Computed values

Formula & Symmetry & Theory & Phonon-limited resistivity at 300 K along the best direction in r2SCAN [μΩ cm] & Ratio of the highest to the lowest resistivity by direction in r2SCAN & Phonon-limited resistivity at 77 K by Ziman's formula in r2SCAN [μΩ cm] & Rise of the phonon-limited resistivity with temperature at 300 K in r2SCAN [% per K] & Drude lifetime of the electrons at 300 K in r2SCAN [fs] & Plasma energy in r2SCAN [eV] \\
\hline
LaPtGe & I4$_{1}$md & DFT-r2SCAN & 117.84 & 1.06 & 25.71 & 0.343 & 4.4 & 3.02 \\